Within DFT-PBEsol, C at the B position (C_B) in Mg2B [#164] (sublattice concentration 1/18) is found to have a substitution energy of 0.67 eV.
Cd substituting for Al (site 2 of 3) in Al3P2As [Cmc21] (1 in 36) was studied in DFT-PBEsol (remark: doubtful), where its substitution energy equals 1.73 eV.
Li substituting for Zn (site 1 of 4) in Cd4Zn4S7Te [Pm] (1 in 8) was studied in TM (remark: doubtful: it includes the strain energy of another functional's geometry), where its substitution energy equals -0.47 eV.
Within DFT-r2SCAN, Ba at the La position (Ba_La) in MgLa2Si2 [#127] (sublattice concentration 1/12) (remark: doubtful: it includes the strain energy of another functional's geometry) is found to have a substitution energy of 1.33 eV.
Within GAM, Ga at the In position (Ga_In) in double perovskite Ba2InSbO6 (sublattice concentration 1/4) (remark: doubtful: it includes the strain energy of another functional's geometry) is found to have a substitution energy of 0.03 eV.
Within DFT-PBEsol, Y at the Ba position (Y_Ba) in KBa4Bi3O [#69] (sublattice concentration 1/16) (remark: doubtful: a missing or small moment may come from starting with too little spin, or none) is found to have a substitution energy of 0.36 eV.
Within DFT-r2SCAN, Zr at the Sn position (Zr_Sn) in L12 Ni3Sn (sublattice concentration 1/8) is found to have a substitution energy of -1.09 eV.
Within SOGGA11, Nb at the Sc position (Nb_Sc) (next to 2 Hf, 9 Sc and 1 Zr) in Sc8Hf2Zr [#2] (sublattice concentration 1/24) (remark: doubtful: it includes the strain energy of another functional's geometry) is found to have a substitution energy of 0.44 eV.
Within r2SCAN+SOC, In at the Ge position (In_Ge) in La2Rh3Ge [#166] (sublattice concentration 1/4) is found to have a substitution energy of 0.71 eV.
Within SCAN, Au substituting for Ge in Ge2As2Te5 [P-3m1] (1 in 8) (remark: doubtful: it includes the strain energy of another functional's geometry) is found to have a substitution energy of 0.12 eV.
Zn substituting for Al (site 2 of 2) in In3GaAl2As6 [Pm] (1 in 4) was studied in DFT-r2SCAN, where its substitution energy equals 1.20 eV.
Be at the Mg position (Be_Mg) (next to 3 Se and 1 Te) in Mg2Cd4Se5Te [#156] (sublattice concentration 1/8) was studied in DFT-PBEsol, where its substitution energy equals 1.52 eV.
Within SevenNet-l3i5 (machine-learned potential), La at the Y position (La_Y) in Y2AgNi3Ge4 [#21] (sublattice concentration 1/6) is found to have a substitution energy of -0.20 eV.
As at the Ge position (As_Ge) in PdGeS [#29] (sublattice concentration 1/8) was studied in SevenNet-0 (machine-learned potential), where its substitution energy equals 0.13 eV.
Te substituting for Se (site 1 of 5) in Ta2W3S5Se5 [Cm] (1 in 15) was studied in r2SCAN+D3(BJ), where its substitution energy equals 0.90 eV.
Ti substituting for Np in NpSi3 [P4/mmm] (1 in 8) was studied in DFT-r2SCAN, where its substitution energy equals 1.56 eV.